lukkulaisvaaraite (Ag₂Pd₁₄Te₉) by r2SCAN -> theoretical band gap 0.00 eV
Pr4Mg5Ge6 in Cmc21, (043) surface by r2SCAN -> surface energy 1.07 J/m²
Ba₂YbSbO₆ in No. 225 by r2SCAN -> density 7.51 g/cm³, energy above competing phases -120 meV/atom, cohesive energy 5.42 eV/atom
ScPaS₄ in No. 166 by r²SCANh -> static dielectric constant 37.3
γ-silver tungstate in No. 227, gap: HSE06, wavelength: 589, thickness: 500 by r²SCAN with independent particles and HSE06's gap, at 589 nm -> refractive index at 589 nm, if that lies below the direct gap 2.08, birefringence at 589 nm, if that lies below the direct gap 0.000
SrCa2O3 in P-3m1 by r2SCAN -> volume 14.9 Å³ per atom
ZnGaAsS in No. 160 by G0W0 with spin-orbit coupling -> theoretical band gap 2.13 eV
K₄RuO₅ in No. 5 by r2SCAN -> density 3.12 g/cm³, energy above competing phases 25 meV/atom, cohesive energy 3.87 eV/atom
TiTa₄ in No. 166 by r2SCAN -> density 14.38 g/cm³, energy above competing phases 54 meV/atom, cohesive energy 7.21 eV/atom, states at Fermi level 1.43 per eV per atom
Al₂SiSe in No. 122, gap: own, wavelength: 589, thickness: 500 by r²SCAN with independent particles and r²SCANh's gap, where absorption reaches 1 per μm (remark: by direct transitions alone, 0.69 eV above the indirect gap) -> photon energy at which absorption reaches 1 per μm 2.58 eV
Ba4Nb2WO12 in R3m by r2SCAN -> shear modulus 62 GPa, Young's modulus 158 GPa
Sr2Mg2Zn15 in R-3m by r2SCAN -> formation energy -0.20 eV per atom
low-temperature lithium arsenate by an optimally tuned hybrid with spin-orbit coupling -> theoretical band gap 8.39 eV
Al₅C₃N in No. 194 by Boltzmann equation in the hybrid HSE06 -> share of the lattice thermal conductivity that is tunnelling between modes at 300 K by the Boltzmann equation in HSE06 3.66 %, ratio of the best direction's lattice thermal conductivity to the worst's at 300 K by the Boltzmann equation in HSE06 1.10, lattice thermal conductivity in its worst direction at 300 K by the Boltzmann equation in HSE06 16.28 W/(m K), mean width of the phonons, as a share of their frequency, at 300 K by the Boltzmann equation in HSE06 2.26 %, mean lattice thermal conductivity in HSE06 at 300 K 17.4 W/(m K)
Ga2Al2GeO8 in C2/m by HSE06 -> magnetic moment 0.00 μB per atom
Hf(SeO4)2 in Pnma by r2SCAN -> volume 13.0 Å³ per atom